{"compound": "ZnGaInO4", "space_group": "P2/m", "system": "v_In–Ga_Zn center, cation-ordered structure, In site coordinated by 6 O, average distance 2.19 Å, total magnetic moment 1 μB for q = -1 and 0 μB for q = -2", "method": "HISS + one-dimensional multiphonon theory with HSE06 coupling", "remark": "from an extrapolated curve; near or past the s-wave limit, so it only shows fast capture; such values missed their lab check badly, and real capture can be far faster", "hole capture cross section by direct multiphonon emission at 300 K for the defect in charge state -2 [cm²]": 3e-14}
{"compound": "beta-Ga2O3", "system": "v_Ga–Ca_Ga center, 4-fold O-coordinated Ga site (mean distance 1.84 Å) and 6-fold O-coordinated Ga site (mean distance 2.00 Å), total magnetic moment 1 μB for q = +1 and 2 μB for q = 0", "method": "HISS + one-dimensional multiphonon theory with HSE06 coupling", "remark": "the same atoms are lower as another defect; the spin is unsure; may be a broken-symmetry spin state; the carrier's state changes on the way, so the curve is extrapolated; from an extrapolated curve; other routes probably dominate; such values missed their lab check badly, and real capture can be far faster", "direct NMP electron capture cross section, 300 K, charge state +1 [cm²]": 2.1e-23}
{"compound": "rutile TiO2", "system": "Pd_Ti, net spin moment: 0 μB for charge 0, 1 μB for charge -1", "method": "DD-r²SCAN + one-dimensional multiphonon theory with HSE06 coupling", "remark": "depends on the cell's size; the host also self-traps holes; other routes probably dominate; such values missed their lab check badly, and real capture can be far faster", "hole capture cross section by direct multiphonon emission at 300 K for the defect in charge state -1 [cm²]": 6.2e-21}
{"compound": "zinc blende GaAs", "space_group": "F-43m", "system": "v_As–Zn_Ga center, spin-polarized, total moment 1 μB at charge state +1 and 0 μB at charge state 0, not the lowest-energy structure but a metastable one at charge state 0", "method": "HISS + one-dimensional multiphonon theory with HSE06 coupling", "remark": "one charge is never the lowest (negative U); one vibration describes it poorly; such values missed their lab check badly, and real capture can be far faster", "hole capture cross section by direct multiphonon emission at 300 K for the defect in charge state 0 [cm²]": 5.7e-16}
{"compound": "zinc blende BN", "system": "B_N, net spin moment: 0 μB for charge +2, 1 μB for charge +1", "method": "HISS + one-dimensional multiphonon theory with HSE06 coupling", "remark": "a lower electronic state was found; the spin is unsure; such values missed their lab check badly, and real capture can be far faster", "hole capture cross section by direct multiphonon emission at 300 K for the defect in charge state +1 [cm²]": 7.8e-18}
{"compound": "wurtzite GaN", "space_group": "P63mc", "system": "v_N–As_N center, spin-polarized, total moment 0 μB at charge state +1 and 1 μB at charge state 0, not the lowest-energy structure but a metastable one at charge state +1", "method": "r²SCAN + one-dimensional multiphonon theory with HSE06 coupling", "remark": "such values missed their lab check badly, and real capture can be far faster", "direct NMP electron capture cross section, 300 K, charge state +1 [cm²]": 5.6e-15}
{"compound": "wurtzite ZnO", "space_group": "P63mc", "system": "Ag on Zn's site next to a vacancy of O, net spin 1 μB at charge 0 and 0 μB at charge -1", "method": "r²SCAN + one-dimensional multiphonon theory with HSE06 coupling", "remark": "one charge is never the lowest (negative U); from an extrapolated curve; other routes probably dominate; such values missed their lab check badly, and real capture can be far faster", "hole capture cross section by direct multiphonon emission at 300 K for the defect in charge state -1 [cm²]": 7.8e-16}
{"compound": "diamond cubic Si", "system": "O_i–Au_Si center, net spin moment: 1 μB for charge 0, 0 μB for charge -1", "method": "DD-r²SCAN + one-dimensional multiphonon theory with HSE06 coupling", "remark": "other routes probably dominate; such values missed their lab check badly, and real capture can be far faster", "direct NMP electron capture cross section, 300 K, charge state 0 [cm²]": 3.1e-19}
{"compound": "cubic Y2O3", "space_group": "Ia-3", "system": "Si on Y's site, on the Y site with 6 O neighbours at a mean 2.28 Å, net spin 1 μB at charge 0 and 0 μB at charge -1, in a metastable form at charge 0", "method": "r²SCAN + one-dimensional multiphonon theory with HSE06 coupling", "remark": "it has rearranged away from the named sites; one charge is never the lowest (negative U); such values missed their lab check badly, and real capture can be far faster", "direct NMP electron capture cross section, 300 K, charge state 0 [cm²]": 5.1e-14}
{"compound": "α-Al2O3", "space_group": "R-3c", "system": "Ta_i, net spin moment: 1 μB for charge +4, 0 μB for charge +3", "method": "HSE06 + one-dimensional multiphonon theory", "remark": "the same atoms are lower as another defect; an unsure charge correction; one vibration describes it poorly; other routes probably dominate; depends on where the coupling is taken; such values missed their lab check badly, and real capture can be far faster", "direct NMP electron capture cross section, 300 K, charge state +4 [cm²]": 1.4e-20, "direct NMP electron capture cross section, 150 K, charge state +4 [cm²]": 1.2e-20, "direct NMP electron capture cross section, 450 K, charge state +4 [cm²]": 3.2e-20, "electron trapping coefficient at 300 K via direct multiphonon emission, trap charge state +4 prior to capture [cm³/s]": 2.7e-13, "activation energy of the electron capture cross-section near 300 K, charge state +4 [eV]": 0.03}
{"compound": "zinc-blende InP", "space_group": "F-43m", "system": "Ru on In's site, net spin 0 μB at charge +1 and 1 μB at charge 0", "method": "DD-r²SCAN + one-dimensional multiphonon theory with HSE06 coupling", "remark": "from an extrapolated curve; other routes probably dominate; such values missed their lab check badly, and real capture can be far faster", "direct NMP electron capture cross section, 300 K, charge state +1 [cm²]": 3.1e-19}
{"compound": "2H-AlN", "system": "Ir_Al, spin-polarized, total moment 2 μB at charge state -2 and 1 μB at charge state -3, not the lowest-energy structure but a metastable one at charge state -3", "method": "HISS + one-dimensional multiphonon theory with HSE06 coupling", "remark": "the carrier changes its orbital on the way; from an extrapolated curve; depends on where the coupling is taken; such values missed their lab check badly, and real capture can be far faster", "direct NMP electron capture cross section, 300 K, charge state -2 [cm²]": 1.2e-18}